First-principles data

L12 Ni3Fe, uniaxial [110] strain of -1% by DFT-r2SCAN -> softest optical mode frequency at q = 0 (negative if unstable) 214.6 cm^-1
InAl2SbAs2 (Immm) by DFT-r2SCAN -> softest optical mode frequency at q = 0 (negative if unstable) -140.6 cm^-1
Ca2ZrO4 (Pbam) by DFT-r2SCAN -> softest optical mode frequency at q = 0 (negative if unstable) 102.5 cm^-1, mean clamped-ion dielectric constant 3.829, static refractive index n(0) averaged over directions 1.957
intermetallic Ta3NbAl4 (Pm) by DFT-r2SCAN -> softest optical mode frequency at q = 0 (negative if unstable) 87.53 cm^-1
Al4NP2Sb (P3m1), on the lattice of Ga4NP2Sb by DFT-HSE06 -> softest optical mode frequency at q = 0 (negative if unstable) 55.44 cm^-1
TiSb2Rh9 (P-3m1) by PET-OMAD-S (machine-learned potential) -> softest optical mode frequency at q = 0 (negative if unstable) 77.74 cm^-1
FeSi-type RuSi, biaxially strained by -1% in the (111) plane by GAM -> softest optical mode frequency at q = 0 (negative if unstable) 184.7 cm^-1
cesium gold fluoride (CsAuF6) (R-3m), biaxially strained by +1% in the (0001) plane by DFT-HSE06 -> softest optical mode frequency at q = 0 (negative if unstable) -27.08 cm^-1
K3AgO2 (Ibam) by MACE-MPA-0 (machine-learned potential) -> softest optical mode frequency at q = 0 (negative if unstable) 38.23 cm^-1
tantalum carbide (TaC) (Cmcm), at the lattice parameters of TaB by PET-MAD-S 1.6 (machine-learned potential) -> softest optical mode frequency at q = 0 (negative if unstable) 120.2 cm^-1
strontium magnesium phosphide (SrMg2P2) (I4/mmm) by DFT-r2SCAN -> softest optical mode frequency at q = 0 (negative if unstable) 46.87 cm^-1
calcium lead titanium oxide (CaPbTi2O6) (Pmm2) by PET-OMat-S (machine-learned potential) -> softest optical mode frequency at q = 0 (negative if unstable) 75.92 cm^-1, average κL at 300 K 2.673 W/(m·K), average lattice thermal conductivity of the isotopically pure crystal at 300 K 2.680 W/(m·K)
RbK2LaCl6 (R3), +4.5% uniaxial strain along [0001], other dimensions held by DFT-PBEsol -> softest optical mode frequency at q = 0 (negative if unstable) 50.17 cm^-1, mean clamped-ion dielectric constant 2.400, static refractive index n(0) averaged over directions 1.549, extraordinary minus ordinary refractive index -0.001
full-Heusler Co2FeSi, uniaxial [001] strain of -3.6%, laterally clamped by DFT-PBEsol -> softest optical mode frequency at q = 0 (negative if unstable) 216.9 cm^-1
cesium aluminum hydride (Cs2AlH5) (P4/mmm) by DFT (LDA) -> softest optical mode frequency at q = 0 (negative if unstable) 55.17 cm^-1
Al5P2As2Sb (R3m), under 3 GPa by MACE-MPA-0 (machine-learned potential) -> softest optical mode frequency at q = 0 (negative if unstable) 46.90 cm^-1
γ′-Ni3Al (Pm-3m), biaxially strained by -0.8% in the (001) plane by EAM (force field) -> softest optical mode frequency at q = 0 (negative if unstable) 214.9 cm^-1
SnSiGe2 (P3m1), uniaxial [1-100] strain of +4.5% by DFT-r2SCAN -> softest optical mode frequency at q = 0 (negative if unstable) 35.56 cm^-1
RbSeO4 (P-1), at the lattice parameters of KSeO4 by DFT-HSE06 -> softest optical mode frequency at q = 0 (negative if unstable) 40.77 cm^-1
intermetallic Y3Zn2CdIn6 (C2/m), uniaxial [010] strain of -1% by DFT-PBEsol -> softest optical mode frequency at q = 0 (negative if unstable) 44.03 cm^-1
intermetallic YCu3Zn2 (Cmmm) by DFT-PBEsol -> softest optical mode frequency at q = 0 (negative if unstable) 89.98 cm^-1, EPC constant λ 0.405, electron MFP at 300 K 7.174 nm
iron platinum rhodium germanide (FePtRhGe) (F-43m) by DFT (LDA) -> softest optical mode frequency at q = 0 (negative if unstable) -29.67 cm^-1
B8 AlP, under 4 GPa by GFN1-xTB (tight binding) -> softest optical mode frequency at q = 0 (negative if unstable) 172.1 cm^-1
AlB2-type VB2 (P6/mmm), -1.5% uniaxial strain along [0001] by MACE-MPA-0 (machine-learned potential) -> softest optical mode frequency at q = 0 (negative if unstable) 457.0 cm^-1